Calculations on monoclinic As1 Ni1 S4 [C2/m, #12] with rVV10 (remark: without LO-TO splitting) yield an ω_max(Γ) of 336 cm^-1.
With HSE, we obtain for NaCl-type CdSe (biaxial ε∥ = +1%, (001) plane) (remark: without LO-TO splitting) an ω_max(Γ) of 96 cm^-1. Experiment gives unstrained CdSe (P63mc) a zone-centre TO phonon of 170 cm⁻¹.
Calculations on orthorhombic Cd1 Lu1 N1 O1 [Pmma, #51] (at the lattice parameters of MgLuNO) with r²SCAN (remark: without LO-TO splitting) yield an ω_max(Γ) of 619 cm^-1.
With MACE-MPA-0 (machine-learned potential), we obtain for rhombohedral magnesium zinc oxide (Mg₃Zn₄O₇) [R3m, #160] (remark: without LO-TO splitting) an ω_max(Γ) of 573 cm^-1.
With EAM (force field), we obtain for cubic Ti-Ni-Cu-Al compound TiNiCuAl [F4̄3m, #216] (remark: without LO-TO splitting) an ω_max(Γ) of 252 cm^-1.
Calculations on CaGeTe2 [Pm] with MACE-MPA-0 (machine-learned potential) (remark: without LO-TO splitting) yield an ω_max(Γ) of 164 cm^-1.
Calculations on trigonal vanadium titanium tin carbide (VTiSn₂C₄) [P3m1, #156] (at the lattice parameters of HfTiSn₂C₄) with r²SCAN (remark: without LO-TO splitting) yield an ω_max(Γ) of 646 cm^-1.
With rVV10, we obtain for TiSn2Se6 [C2/m] (remark: without LO-TO splitting) an ω_max(Γ) of 243 cm^-1.